Computed values

## wurtzite InAs in P63mc
PW91 results
remark: doubtful
c$_{44}$: 20.36 GPa
ν (Hill average): 0.288
empirically estimated Vickers hardness: 3.609 GPa
aggregate compressional wave velocity V$_{P}$: 3.898 km s⁻¹
transverse acoustic velocity v$_{T}$ in polycrystalline form: 2.126 km s⁻¹
θ$_{D}$^el: 227.7 K
experiment: InAs (F-43m): Poisson's ratio = 0.3, microindentation hardness = 380 kgf/mm², longitudinal speed of sound = 4.2 km/s, transverse speed of sound = 2.35 km/s, Debye temperature = 249 K (bulk value)